First-principles data

Compound & Symmetry & System & Functional & Density of states within about 0.4 eV of the Fermi level [states/eV per atom] \\
\hline
SrPt5Sb & P-1 & neutral Sb-on-Pt antisite (site 2 of 5), 42-atom cell & HISS & 0.410 \\
Ba$_{5}$Mg$_{4}$In$_{4}$ & C2/m, #12 & - & AM05 & 0.811 \\